Simulation summary

When SnClBr₃ [Cc] (in the PtClBr₃ lattice) is calculated with r2SCAN+D3(BJ), the lowest optical phonon frequency at Γ (imaginary shown as negative) is 53.30 1/cm.
We ran HISS on Al₃N₂P [P3m1] and found that its lowest optical phonon frequency at Γ (imaginary shown as negative) is 77.89 1/cm.
When ThCdNAs [R-3m] is calculated with PBEsol, the lowest optical phonon frequency at Γ (imaginary shown as negative) is 62.17 1/cm.
We ran HSE06 on BaNiSn₃ [I4mm] ((001) in-plane biaxial strain of -1%) and found that its lowest optical phonon frequency at Γ (imaginary shown as negative) is 75.79 1/cm.
We ran PET-OMAD-S (machine-learned potential) on MgSnP2O8 [C2/m] and found that its lowest optical phonon frequency at Γ (imaginary shown as negative) is 146.3 1/cm, its average lattice thermal conductivity at 300 K is 6.821 W/m-K and its isotopically pure lattice thermal conductivity κ_pure at 300 K, averaged over x, y and z is 6.908 W/m-K.
We ran PBEsol on Au₂Ni₂SnSb [I4mm] and found that its lowest optical phonon frequency at Γ (imaginary shown as negative) is 56.37 1/cm.
When KNaGe₂H₆ [Pm] is calculated with PBEsol, the lowest optical phonon frequency at Γ (imaginary shown as negative) is 61.04 1/cm, the mean clamped-ion dielectric constant is 4.584 and the directionally averaged long-wavelength refractive index is 2.141.
When CdSiF6 [R-3] is calculated with PET-MAD-S 1.6+D3(BJ) (machine-learned potential), the lowest optical phonon frequency at Γ (imaginary shown as negative) is 126.2 1/cm.